Simulation summary

r2SCAN molecular dynamics predicts that a recoiling As atom in InGaAs2 (CuAu-ordered zinc blende structure, bonded to 2 Ga and 2 In, 144-atom cell at 0 K, kicked along [1 -0.15 -0.7], 42° from pointing at a bonded neighbour, on a line that passes 1.1 Å from the As atom 4.2 Å ahead) has a greatest kinetic energy of any other atom (after a recoil of 17.2 eV) of 2.0 eV.